Simulation summary

Crystal; Space group; System; Method; Remark; Energy of formation [eV]
trigonal AuCdSn2; P-3m1; neutral antisite Au on the Cd sublattice, 36-site supercell, all Δμ = 0 relative to the elemental phases; GGA-PBEsol; -; -0.24
rhombohedral ScSbSe2Te; R3m; neutral antisite Te on the Se sublattice (next to 6 Sb), 30-site supercell, all Δμ = 0 relative to the elemental phases; PBE+D3(BJ); -; 0.58
hexagonal CuInS2; P63/mmc; neutral In interstitial, 32-site supercell, all Δμ = 0 relative to the elemental phases; RPBE; doubtful; 0.33
monoclinic Na3BiO4; P2/c; neutral O vacancy defect (4-fold site), 32-site supercell, all Δμ = 0 relative to the elemental phases; MACE-MPA-0 (machine-learned potential); -; 2.14
monoclinic Al2TaNbO8; Cm; neutral Al vacancy defect (site 1 of 2), 36-site supercell, all Δμ = 0 relative to the elemental phases; SevenNet-0 (machine-learned potential); -; 12.05
Pb3Sn3S3Te2Se; Cm; neutral S vacancy (site 1 of 2), 36-atom cell, from the pure elements; r²SCAN+rVV10; doubtful: it includes the strain energy of another functional's geometry; 2.25
chalcopyrite AgGaS2; I-42d; neutral Ag interstitial, 32-site supercell, all Δμ = 0 relative to the elemental phases; r²SCAN; doubtful: it includes the strain energy of another functional's geometry; 2.42
orthorhombic Pd2Si; Pnma; neutral Pd vacancy defect (4-fold site), palladium-rich, 24 atoms/cell; LAK; doubtful: it includes the strain energy of another functional's geometry; 1.25
AlB2-type VB2; P6/mmm; neutral N interstitial defect, boron-rich, 24 atoms/cell; PET-OMAD-S (machine-learned potential); -; 4.34
tetragonal CdHg3Se4; P-42m; neutral Cd vacancy defect, 32-atom supercell at -0.5% equibiaxial strain parallel to (001), pure elements as reservoirs; PET-MAD-S 1.6 (machine-learned potential); -; 2.76
HgSiCSe; -; neutral Si vacancy defect in a sheet, biaxial strain ε_∥ = +1.5%, cell size 36 atoms, pure-element references; PET-OMAD-S (machine-learned potential); -; 0.51
Al4HfZrC5; R3m; neutral C interstitial, 33-atom cell, from the pure elements; GGA-PBEsol; -; 2.75
trigonal HfZrSSe3; P3m1; neutral S vacancy defect, 24-atom supercell at +0.75% equibiaxial strain parallel to (0001), pure elements as reservoirs; GGA-PBE; doubtful: it includes the strain energy of another functional's geometry; 3.67
K2TaNbO6; P4/mmm; neutral Li interstitial, 30-atom cell, from the pure elements; GGA-PBEsol; -; -0.47
orthorhombic Mg2PtO4; Imma; neutral O vacancy defect (next to 3 Mg and 1 Pt), 28-site supercell, all Δμ = 0 relative to the elemental phases; vdW-DF; doubtful: it includes the strain energy of another functional's geometry; 3.87
rock-salt YN; -; neutral H interstitial defect, nitrogen-rich, 32 atoms/cell; MACE-MPA-0 (machine-learned potential); -; 0.28